formula, system, method, remark, nuclear quadrupole coupling constant C_Q of ¹⁷O [MHz], asymmetry parameter of the nuclear quadrupole interaction
low-density amorphous InGaZnO4 (5.53 g/cm³), "O atom (bonded to 1 Ga and 2 Zn at 1.86 to 2.00 Å), defect-free, quenched sample 5", r²SCAN, such values missed their lab check; a learned potential made the glass, 3.29, 0.27